Calculated properties

crystal; symmetry; system; method; average volume per atom [Å³/atom]
monoclinic Lu2Ru3Fe3Si4; No. 10; -; PET-OMat-S (machine-learned potential); 15
orthorhombic Cd5Hg2SeTe6; No. 44; biaxially strained by +1% in the (001) plane; PET-OMAD-S+D3(BJ) (machine-learned potential); 32
tetragonal Pb2TiZrO6; No. 123; -; DFT-PBEsol; 13
trigonal Ba2SrTi3O9; No. 164; under uniaxial strain of -1% in the [11-20] direction; rigid-ion Morse (force field); 13